Simulation summary

| Crystal | Case | Functional | Remark | Result |
|---|---|---|---|---|
| a free-standing (101) film of 8 cation layers cut from polar orthorhombic (Pca21) ZrO2 | polar axis c, with 2 H2O taken up on each face per 37 Å² cell | r2SCAN on r2SCAN+rVV10 geometries | not checked against measurements; includes the effect of the field from its faces' net charge; it may have no barrier to the lower form; only metastable | excess energy per surface area (mean of both faces, relative to the crystal and free H2O at 0 K) 0.443 J/m²; energy relative to the bulk monoclinic (P21/c) phase and free H2O at 0 K 178.2 meV per cation |
| polar o-phase (Pca21) Hf0.5Zr0.5O2 (001) film with 8 layers of metal ions and vacuum on both sides | polar axis ∥ c, alternating Hf/Zr planes, 2 H2O added per face per 26 Å², +/− faces from as-cut P | LDA on r2SCAN+rVV10 geometries | not checked against measurements; the film left that phase as it relaxed, and what it became depends on the search | excess energy per surface area (mean of both faces, relative to the crystal and free H2O at 0 K) -0.629 J/m²; energy relative to the bulk monoclinic (P21/c) phase and free H2O at 0 K -85.8 meV per cation |
| t-HfO2 (110) slab in vacuum (P42/nmc, 3 cation layers) | bare slab, Miller indices for a 3.6 × 3.6 × 5.2 Å cell | r2SCAN+rVV10 | not checked against measurements; the film left that phase as it relaxed, and what it became depends on the search | excess energy per surface area (mean of both faces, relative to the crystal) 1.695 J/m²; energy relative to the bulk monoclinic (P21/c) phase 1044.5 meV per cation; magnitude of the difference between its faces' vacuum levels 0.01 eV |